First-principles data

Q: What does HSE06 give for the O3 S1 Zn4 (001) surface (#121) (half a layer of Zn termination above 2 O, from the bulk band edges)?
A: The electron affinity is 3.71 eV.

Task: estimate the r2SCAN+U result for the (001) surface of Ba7Ca2Mn3Cr2O20 (C2/m) (ending in O over half a plane of Ba and Cr, from the bulk band edges).
Answer: electron affinity 3.31 eV

Q: What does r²SCAN give for the B2 Ca2 O5 (001) surface (#14) (O termination above Ca, from the bulk band edges)?
A: The electron affinity is 0.94 eV.

Task: estimate the r²SCAN result for the (10-10) surface of BaCu2GeS4 (P3121) (ending in half a plane of S over Ge, from the bulk band edges).
Answer: electron affinity 3.27 eV

Task: estimate the r2SCAN+rVV10 result for a (0001)-oriented surface of Ba₅Sb₃ (barium antimonide) (#193) (half a layer of Ba termination above Ba₃Sb₃, from the bulk band edges).
Answer: electron affinity 1.81 eV

Q: What does r²SCAN give for the (100) surface of Sr2SnS5 (P21212) (ending in half a plane of Sr2S2 over S, from the bulk band edges)?
A: The electron affinity is 3.29 eV.

Task: estimate the r2SCAN+rVV10 result for a (110)-oriented surface of BeBr₂ (beryllium bromide) (#72) (Br termination above Br and 2 Be, from the bulk band edges).
Answer: electron affinity 1.47 eV

Task: estimate the r²SCAN result for the (010) surface of Sr4AlRuO8 (Cmmm) (ending in 2 O over 2 Sr, from the bulk band edges).
Answer: electron affinity 2.25 eV